Formula, Space group, System, Theory, "Ordering energy ΔE_ord from a machine-learned interatomic potential, in cells optimised with that potential and not with DFT [meV/atom]"
Ho2CuSi3, Fmmm, pair: Cu Si, "a learned potential, in random cells that it relaxed and DFT didn't", 91